First-principles data

a fit to the RPA's screening (on r²SCAN's bands) run on wurtzite GaN (space group P63mc) finished: inverse screening radius = 1.42 Å⁻¹
DFT (r2SCAN) run on Hf3SnO7 (space group P21/c) finished: volume per atom = 12.7 A^3/atom
DFT (r2SCAN) run on ErMg8 (space group P3m1) (remark: 4f moments left out) finished: magnetic moment = 0.00 μB/atom
hybrid DFT (HSE06) run on Rb2ZnSiO4 (space group I-4) finished: computed E_g (direct) = 5.63 eV, computed band gap including spin-orbit coupling = 5.49 eV
DFT (PBEsol) run on Na7O2(PO4) (space group Pna21), (100) surface, alternative slab cut finished: surface energy = 0.45 J/m2
DFT (r2SCAN) run on TiMoCo2Si2 (space group Pmn21) finished: calculated density = 7.04 g/cm³, ΔE vs. competing phases = -21 meV per atom, cohesion energy = 5.47 eV/atom, density of states at the Fermi level = 0.38 per eV per atom
hybrid DFT (HSE06) run on NaSrSnSe (space group F-43m) finished: computed E_g (direct) = 1.10 eV, computed band gap including spin-orbit coupling = 0.96 eV
r²SCAN+rVV10 run on Ba2Ir (10-12) surface (space group P63/mmc) finished: surface energy = 0.30 J/m2
DFT (r2SCAN) run on MoO3 (space group P212121), (001) surface, on: anion finished: anion-site hydrogen adsorption energy ΔE_ads = -0.75 eV
DFT (r2SCAN) run on η-Ti3N2 (space group R-3m) finished: volume per atom = 11.1 A^3/atom
r²SCAN+U run on Ba7Cu4HgIr4O24 (space group P2) finished: volume per atom = 13.3 A^3/atom
r²SCAN+U run on Y7AlW8O32 (space group Fmmm) finished: calculated density = 7.20 g/cm³, ΔE vs. competing phases = 85 meV per atom
r²SCAN+U+rVV10 run on CuCrO4 (space group P-1) finished: ΔE vs. competing phases = 26 meV per atom
a search for surface states (r²SCAN) run on Nd2Si3O9 (space group P63/mcm) (remark: 4f levels left out) finished: computed band gap of the surface at the semilocal level = 4.03 eV
hybrid DFT (HSE06) run on GdIn17As6Se36 (space group P1) finished: computed VBM–CBM gap = 1.45 eV
DFT (r2SCAN) run on CuSc2Hf2N5 (space group R-3m) finished: shear modulus μ = 77 GPa, Young's modulus of elasticity = 207 GPa
DFT (r2SCAN) run on LiCuP2N4 (110) surface (space group I-4) finished: vacuum work function = 5.10 eV
DFT (r2SCAN) run on TiGeSi10N16 (space group Pm) finished: formation energy = -1.18 eV/atom
DFT (PBEsol) run on Zr9Be8PbSi8Bi (space group P3m1) finished: formation energy = -0.72 eV/atom
r²SCAN, against HSE06's band edges run on RbCuU2V2O12 (space group P21/c), N on O's site finished: donor ionization energy = 1.99 eV, E_A − E_V of the dopant = 0.92 eV, distance of the deepest charge transition level from the closer band edge = 0.92 eV
DFT (r2SCAN) run on NbCo5 (space group P4/mmm) finished: volume per atom = 11.6 A^3/atom
DFT (r2SCAN) run on CuAlGeSiP4 (space group I-4), neutral vacancy on the copper sublattice, Cu-rich limit finished: defect formation enthalpy ΔH_f = 1.65 eV
DFT (r2SCAN) run on TaNb2Ga2C2 (space group P-3m1) finished: shear modulus μ = 98 GPa, Young's modulus of elasticity = 250 GPa
hybrid DFT (HSE06) run on ordered In1.5Al0.5O3 (space group Ia-3) finished: volume per atom = 11.9 A^3/atom
r²SCAN+rVV10 run on Li2PtSb (111) surface (space group F-43m) finished: surface energy = 0.76 J/m2
DFT (r2SCAN) run on Al5P3Te3 (space group P63), (10-10) surface finished: surface energy = 0.33 J/m2
a search for surface states (r²SCAN) run on ZnAl4As4Te (space group Cmc21) finished: computed total extent of surface states into the band gap = 0.30 eV, computed in-gap extent of occupied surface states above the bulk VBM = 0.00 eV, computed band gap narrowing due to unoccupied surface states = 0.30 eV
DFT (r2SCAN) run on Sr7PbO8 (space group Fm-3m) finished: computed VBM–CBM gap = 3.13 eV
DFT (r2SCAN) run on MgZr2O5 (space group Cmcm) finished: computed VBM–CBM gap = 4.90 eV
DFT (r2SCAN) run on SrPtO3 (space group Pnma) finished: calculated density = 8.78 g/cm³, ΔE vs. competing phases = 59 meV per atom, cohesion energy = 4.86 eV/atom
r²SCAN+D4 run on Lu4SeSI4 (space group R-3m), (0001) surface finished: surface energy = 0.09 J/m2
DFT (r2SCAN) run on Mg2Ni3Pt (01-15) surface (space group R-3m) finished: vacuum work function = 4.29 eV